DFT results

We ran RPBE//rev-vdW-DF2 on the surface reaction HCHO* → CH₂* + O* over Mo(110) in the presence of 2.3 adsorbed acac groups per nm² (1.75 nm² cell, acac: acetylacetonate) (remark: the layer has a lower arrangement that the search missed; any barrier to entering the layer is left out) and found that its transition-state level on the energy profile, with the gas-phase reactant as zero is -0.22 eV. We ran rev-vdW-DF2 on the reaction Ir(EtCp)(cod)* → Ir(cyclo[CCH2CH2CHCHCH2CH2CH])(EtCp)* + H* on Ir(211) precovered with 7.7 NH per nm² (1.82 nm² cell, cod: 1,5-cyclooctadiene) (remark: this method missed its lab check on clean surfaces' barriers; any barrier to entering the layer is left out) and found that its transition-state level on the energy profile, with the gas-phase reactant as zero is -0.07 eV. When the splitting of surface-bound N₂H₄ into surface-bound NH₂NH and H on the rhodium (211) surface already carrying 1.7 cyclopentadienyl ligands per square nanometer (periodic surface cell of 1.78 square nanometres) is calculated with RPBE//rev-vdW-DF2 (remark: the search may have missed a lower arrangement of the layer; any barrier to entering the layer is left out), the transition-state level on the energy profile, with the gas-phase reactant as zero is 0.21 eV. When RuOF₄* → RuOF₃* + F* on Ru(0001) precovered with 7.9 NH/nm² (periodic surface cell of 1.02 square nanometres) is calculated with optB88-vdW//rev-vdW-DF2 (remark: the same calculation in rev-vdW-DF2 missed its lab check on clean surfaces' barriers; the barrier may be too high, as the path starts above the reactants' lowest state; the layer rearranges into a higher form than its reference, and a lower one may exist), the transition-state level on the energy profile, with the gas-phase reactant as zero is -3.65 eV and the difference in gas-referenced transition-state energy between the covered and clean surfaces (covered − clean) is 0.79 eV.